ωB97M-V//r²SCAN+rVV10 gives trisilylamine adsorbed on bare amorphous InGaZnO4 (coverage 0.86 per nm², reacted: split into Si3NH8 (on O and Zn) and H (on Ga), 1 Si-H bond opened) (remark: not checked against measurements; one small patch, and a learned potential made the glass; other products may be lower) a reactive chemisorption energy, gas-phase reference (negative = exothermic) of -3.06 eV.
r²SCAN+rVV10 predicts that AlMe3 adsorbed on chlorinated α-Al2O3(0001), with 5.1 terminal Cl and 5.1 bridging OH per nm² (coverage 0.73 per nm², reacted: split into AlC2H6Cl (with Cl from the surface, on Cl) and CH3 (on Al), 1 Al-C bond opened) (remark: not checked against measurements; counts from the monomer, though the vapour can be largely dimers; other products may be lower) has a reactive chemisorption energy, gas-phase reference (negative = exothermic) of -0.91 eV.
rev-vdW-DF2//r²SCAN+rVV10 predicts that CoCp(CO)2 adsorbed on Si(100)-(2×1), with one F on each dimer atom (coverage 0.85 per nm², reacted: 1 of its O on 1 Si, 1 of its C on 1 Si, inserted into a surface bond, and in the surface 1 Si-Si bond opened) (remark: not checked against measurements; other products may be lower) has a reactive chemisorption energy, gas-phase reference (negative = exothermic) of -0.50 eV.
rev-vdW-DF2//r²SCAN+rVV10 predicts that CF₃COOH on amorphous HfO₂ with 6.7 OH/nm² (coverage 0.84 per nm², reacted: split into C2O2F3 (on Hf) and H (on O), 1 O-H bond opened) (remark: not checked against measurements; one small patch, and a learned potential made the glass; other products may be lower) has a reactive chemisorption energy, gas-phase reference (negative = exothermic) of -1.55 eV.